Computed values

compound, symmetry, case, method, result
Ga4Zn3HgSb4Te4, No. 8, spin-unpolarized, r2SCAN+rVV10, volume 29 Å³/atom
ScGa5B6O18, No. 147, -, r²SCAN, shear modulus 110 GPa; Young's modulus 281 GPa